Simulation summary

tetragonal ordered AlAs₀.₅Sb₀.₅ (space group P4̄m2)
functional: HSE06
calculated lowest direct bandgap: 1.390 eV

lonsdaleite silicon, (0001) biaxial strain, ε = +1.5%
functional: GW (G0W0@LDA)
calculated lowest direct bandgap: 1.333 eV
observed: unstrained Si (Fd-3m): smallest direct gap 3.5 eV (298 K, at zone centre)

rhombohedral tungsten disulphide, +1% axial strain in the [0001] direction
functional: HSE06@PBE
calculated lowest direct bandgap: 2.468 eV
observed: unstrained WS2 (3R, R3m): smallest direct gap 2.06 eV (77 K, A exciton transition energy, exciton binding not added)

Al4AsSb3 (space group I-42m)
functional: PBE0@PBE
calculated lowest direct bandgap: 2.244 eV

rhombohedral SrAl₂ZrO₆ (space group R32)
functional: B3LYP
calculated lowest direct bandgap: 5.472 eV

orthorhombic FePI (space group Pmn2₁), -2% axial strain in the [010] direction
functional: PBE
calculated lowest direct bandgap: 0.805 eV

cubic ordered Sn₀.₇₅Si₀.₂₅C (space group P4̄3m)
functional: HSE06@PBE
calculated lowest direct bandgap: 2.459 eV

half-Heusler titanium cobalt antimonide (space group F4̄3m), (111) biaxial strain, ε = -1.2%
functional: GW (G0W0@PBE)
calculated lowest direct bandgap: 2.047 eV

SnSe, sheet
functional: PBEsol
calculated lowest direct bandgap: 0.719 eV

Nb2O5 (space group Pmm2)
functional: rSCAN
calculated lowest direct bandgap: 2.512 eV
observed: Nb2O5 (orthorhombic, Pbam): band gap 3.5 eV

triclinic Al₂Ga₄P₃As₃ (space group P1), -3% uniaxial deformation along [010], cell otherwise fixed
functional: HSEsol
calculated lowest direct bandgap: 2.210 eV

tetragonal KLaHf₂Se₆ (space group P4/mmm)
functional: LDA
remark: doubtful: the gap is so narrow that the bands may be crossed or inverted
calculated lowest direct bandgap: 0.527 eV